## YLuAl2O6 (R3)
GGA-PBEsol results
static dielectric constant: 16.8

## Sb, (10-11) film, about 11 Å thick
GGA-PBE results
remark: doubtful: a label or description may not fit the structure that was computed
work function: 4.53 eV

## In3Al2As2Sb3 (Imm2)
PET-MAD-S 1.6 (machine-learned potential) results
elastic Debye temperature: 241.3 K

## hexagonal zirconium titanium indium nitride ZrTiInN (P-6m2, No. 187), Pb-on-In substitution (Pb_In) (next to 6 In and 6 Ti), 1/8 substitution
r2SCAN meta-GGA results
substitution energy: 0.62 eV

## Li4PH (C2/c), neutral H vacancy, 24-atom cell
r2SCAN meta-GGA results
net spin moment of the cell: 1 μB
largest spin moment on one atom: 0.038 μB

## monoclinic nickel indium antimonide Ni3In2Sb2 (010) surface (Cm, No. 8), film thickness 8.1 Å
GGA-PBE results
surface energy: 0.88 J/m²

## indium sulfide InS, 2D sheet
r2SCAN meta-GGA results
ionization potential: 6.64 eV

## Y2ScAlO6 (R3)
MACE-MPA-0 (machine-learned potential) results
transverse speed of sound in a polycrystal: 3.954 km/s
elastic Debye temperature: 568.4 K

## hcp Hf (P63/mmc), (10-10) surface, 5.5 Å film
r2SCAN meta-GGA results
density of states within about 0.2 eV of the Fermi level: 1.401 states/eV per atom

## hcp Co (P63/mmc), (0001) surface, 11.9 Å film
GGA-PBEsol results
surface energy: 2.52 J/m²
experiment: Co (β (HCP), P63/mmc): mean surface energy = 2.1 J/m²

## tetragonal scandium cobalt silicide ScCo2Si2 (100) surface (I4/mmm, No. 139), film thickness 7.5 Å
DFT-LDA results
work function: 4.68 eV

## β-MnO2, neutral interstitial F atom (F_i), 24-atom supercell, Mn-rich conditions
DFT-LDA results
remark: doubtful: it includes the strain energy of another functional's geometry
formation energy: 2.52 eV